{"formula": "SrMgAg₄In₂", "sg": "#166", "xc": "r2SCAN", "V/N [Å3/atom]": 22.3}
{"formula": "CoTiV₄O₁₂", "sg": "#5", "xc": "r²SCAN+U", "V/N [Å3/atom]": 13.5}
{"formula": "MgAg₆Zn₅", "sg": "#65", "xc": "r2SCAN", "V/N [Å3/atom]": 15.8}
{"formula": "VNi5Pt6", "sg": "Cmmm", "xc": "r2SCAN", "V/N [Å3/atom]": 13.2}
{"formula": "V₂IrN", "sg": "#166", "xc": "r2SCAN", "V/N [Å3/atom]": 11.2}
{"formula": "NaTl(BF4)2", "sg": "P-3", "xc": "r2SCAN", "V/N [Å3/atom]": 14.9}
{"formula": "Ca₅Cu₂Sn", "sg": "#140", "xc": "r2SCAN", "V/N [Å3/atom]": 28.5}
{"formula": "NaTl₂TmF₆", "sg": "#12", "xc": "r2SCAN", "V/N [Å3/atom]": 16.7}
{"formula": "Ag₃Zn₇Ga₂", "sg": "#10", "xc": "r2SCAN", "V/N [Å3/atom]": 16.0}
{"formula": "Na₂Ni₃O₆", "sg": "#2", "xc": "r²SCAN+U", "V/N [Å3/atom]": 10.4}
{"formula": "K₃NaNp₂O₆", "sg": "#15", "xc": "r2SCAN", "V/N [Å3/atom]": 16.6}
{"formula": "PbCd₂Br₆", "sg": "#12", "xc": "r²SCAN+rVV10", "V/N [Å3/atom]": 31.1}
{"formula": "YZnF₅", "sg": "#15", "xc": "r2SCAN", "V/N [Å3/atom]": 14.5}
{"formula": "Sr2Au5Al", "sg": "I4mm", "xc": "r2SCAN", "V/N [Å3/atom]": 24.9}
{"formula": "In2GeTe6", "sg": "C2/c", "xc": "r²SCAN+rVV10", "V/N [Å3/atom]": 37.6}
{"formula": "Ag₃Zn₈", "sg": "#12", "xc": "r2SCAN", "V/N [Å3/atom]": 14.8}